First-principles data

slab model of the antipolar orthorhombic Pbca Hf₀.₅Zr₀.₅O₂ (001) surface (free-standing, 6 cation layers), indexed on a 10.0 × 5.2 × 5.1 Å cell, Hf and Zr in alternate planes, bare, doped with 1 Si for Hf per 53 Å² cell, dopants in the middle layers by LDA on r2SCAN+rVV10 geometries (remark: not checked against measurements) → energy to dissolve Si, consuming low cristobalite and producing monoclinic HfO₂ 1.743 eV per Si, abs. change in face-to-face E_vac offset (doped vs. undoped) 0.02 eV